First-principles data

With r²SCAN, we obtain for Al8Fe4La [I4/mmm, No. 139] an elongation of the equilibrium shape of 1.01, a flatness of the equilibrium shape of 1, a share of the equilibrium shape on its main form of face of 28 %, a mean surface energy of the equilibrium shape of 1.642 J/m², a formation energy of a 5 nm particle of -0.140 eV per atom and a sphericity of the equilibrium shape of 0.96.
With derived from HSE06, and from the study of a defect (r²SCAN, against HSE06's band edges), we obtain for the point defect H_{i} in Ta2Ca3O8 [I4_1/a, No. 88] a formation energy of H⁺ at hydrogen's donor level of 1.67 eV.
With HSE06 with spin-orbit coupling where it matters, averaged at 300 K, over all directions, we obtain for Ag2MgSnTe4 [I-42m] a mean hole mass in HSE06 of 0.52 mₑ.
With r²SCAN, we obtain for CaKF3 [Pm-3m, No. 221] a volume of 17.2 Å³/atom.
Calculations on ZnY2S4 [Pnma, No. 62] with r²SCAN+rVV10 yield a volume of 23.8 Å³/atom.
With r²SCAN+rVV10, we obtain for Pb3As2Te2S4 [R-3m] an energy of formation of -0.36 eV/atom.
With r²SCAN+rVV10, we obtain for ordered Cd0.4Zn0.6S [C2, No. 5] a density of 4.51 g/cm³, an energy above competing phases of 9 meV/atom and a cohesive energy of 3.19 eV/atom.
With r²SCAN, we obtain for Cu3GaSe4 [I-42m] a shear modulus of 20 GPa and a Young's modulus of 55 GPa.
Calculations on HfSe3 [P2_1/m, No. 11] with r²SCAN+rVV10 yield an exfoliation energy of 21.0 meV/Å², a depth of a free layer's highest filled level below the vacuum's of 5.602 eV, a net moment of a free layer of 0 μB per nm², a calculated excess of a free layer's least direct gap over its band gap of 0.31 eV and a calculated excess of a free layer's band gap over the crystal's of 0.22 eV.
With r²SCAN+U, we obtain for Mo8WY7F48 [R-3, No. 148] a shear modulus of 14 GPa and a Young's modulus of 27 GPa.
Calculations on WO3 [R3c] with r²SCAN+rVV10 yield a density of 7.47 g/cm³, an energy above competing phases of 11 meV/atom and a cohesive energy of 6.56 eV/atom. Experiment gives WO3 (P21/c) a cohesive energy of 2439.8 kJ/mol (standard enthalpy of atomisation at 298 K). Experiment gives WO3 (monoclinic, P21/c) a density of 7.2 g/cm³.
Calculations on Zn16AuDy2 [R3m, No. 160] with r²SCAN yield a shear modulus of 56 GPa and a Young's modulus of 141 GPa.